Calculated properties

Tl$_{2}$MnCrF$_{6}$ (I4/mmm, tetragonal) / r2SCAN+U / c-axis hole effective mass: 3.3 m₀
CsRb3Cl4 (Pm-3m) / r2SCAN+rVV10 / electron DOS effective mass: 0.43 m₀ / electron effective density of states (Nc) at 300 K: 7.1e+18 cm⁻³ / ΔE to next CB: 0.81 eV / hole effective mass m$_{h}$*: 1.8 m₀ / hole DOS effective mass: 14 m₀ / N$_{V}$ (300 K): 1.3e+21 cm⁻³
Ti$_{4}$VS$_{8}$ (C2/m, monoclinic) / r²SCAN / mean atomic volume: 18.2 Å³/atom
CdIn$_{2}$F$_{4}$ (I4/mmm, tetragonal) / r2SCAN + SOC / VB spin splitting: 0.00 meV / linear spin-splitting coefficient for holes: 0.00 eV Å / conduction-band spin splitting Δ$_{c}$: 0.00 meV / conduction band spin splitting parameter α$_{c}$: 0.00 eV Å
Y8NSe3S4 (R-3m) / r²SCAN / 4d-projected electron count per Y site in the occupied bands: 1.9 / occupied Y 4d band centre relative to E$_{F}$: -3.46 eV / 2p-projected electron count per N site in the occupied bands: 4.1 / occupied N 2p band centre relative to E$_{F}$: -4.04 eV / 4p-projected electron count per Se site in the occupied bands: 4.6 / occupied Se 4p band centre relative to E$_{F}$: -5.12 eV
Sr5CaSe6 (C2/m) / r2SCAN+rVV10 / bulk modulus K: 48 GPa
Ti$_{6}$MoRu (I4/mmm, tetragonal) / r²SCAN / unscreened Drude plasma energy: 3.88 eV / minimum unscreened plasma energy over polarizations: 2.70 eV / position of the lowest plasmon resonance: 9.93 eV / solar absorptance α$_{s}$ (opaque): 41 % / T$_{lum}$ (film thickness 10 nm): 16 % / hyperbolic spectral bandwidth Δ(ħω): 0.00 eV
Sr2CaScSe4 (P2/m) / r2SCAN+rVV10 / formation energy from the elements: -2.18 eV atom⁻¹
Sc$_{4}$Ru$_{3}$Ir (I4/mmm, tetragonal) / r²SCAN / bulk modulus K: 159 GPa
BiAlPt2Hf2 (I-42d) / r²SCAN / principal EFG component V$_{zz}$ at the Hf site: 11.5 ×10²¹ V/m² / EFG asymmetry (Hf): 0.98 / Hf quadrupolar coupling constant C$_{Q}$ (absolute value): 938 MHz / max. NQR freq. (Hf): 180 MHz / principal EFG component V$_{zz}$ at the Al site: -0.22 ×10²¹ V/m² / EFG asymmetry (Al): 0.00
LaCuO$_{3}$ (Ama2, orthorhombic) / r2SCAN + SOC / VB spin splitting: 16 meV / conduction-band spin splitting Δ$_{c}$: 15 meV
Ti8Co3Al4 (P-4m2) / r2SCAN + SOC / magnetocrystalline anisotropy coefficient: -0.073 MJ/m³ / anisotropy energy E$_{ani}$: -0.052 meV per magnetic atom / spin part of the magnetisation: 0.26 T
C28H18N4O4S4 (P-1) / r2SCAN+rVV10 / average net Bader charge per C atom: 0.25 e / average net Bader charge per H atom: 0.09 e / average net Bader charge per O atom: -1.13 e / average net Bader charge per N atom: -1.27 e / average net Bader charge per S atom: 0.25 e
Y$_{3}$CuGeSe$_{7}$ (P6$_{3}$, hexagonal) / r²SCAN / conduction-band effective mass parallel to the ab plane: 0.71 m₀ / electron effective mass m$_{e}$* along the c direction: 0.34 m₀
Mg9AgIn2 (P4/mmm) / r²SCAN / mean atomic volume: 21.4 Å³/atom
Na$_{3}$CoGa$_{3}$O$_{8}$ (R-3m, rhombohedral) / r2SCAN+U / mean atomic volume: 10.7 Å³/atom